Simulation summary

Formula; Theory; Valence band lineup (CaF2 measured from Cu3VSe4) [eV]; Conduction band lineup (CaF2 measured from Cu3VSe4) [eV]
fluorite CaF2(110) on top of sulvanite-type Cu3VSe4(110); r2SCAN+rVV10 with HSE06 band edges; -4.55; 3.25